Q: What does SevenNet-l3i5 (machine-learned potential) give for Mn2Fe4HgGe (R-3m) (remark: not the ground state; doubtful: it relaxed to a cell whose proportions differ from the given one's by over 8%)?
A: The ΔHf is 0.2 eV atom⁻¹.

Q: What does PBE give for Pb2HfNbO6 (P4/mmm) (remark: doubtful: it includes the strain energy of another functional's geometry)?
A: The ΔHf is -2.4 eV atom⁻¹.

Task: estimate the PBE result for In2GaAlS6 (P-6m2) (remark: doubtful: it includes the strain energy of another functional's geometry).
Answer: ΔHf -0.7 eV atom⁻¹

Q: What does r2SCAN give for Al6N5Sb (Cm)?
A: The ΔHf is -1.0 eV atom⁻¹.